DFT-PBE predicts that HfNbN2 (P-6m2) (+0.5% biaxial strain in the (0001) plane) has a relative change in the (0001) interplanar spacing of -0.257 %. PBE+D3(BJ) gives Ga4Te2SeS (P3m1, trigonal) (+2.4% equibiaxial strain in (0001)) a relative change in the (0001) interplanar spacing of -2.034 %.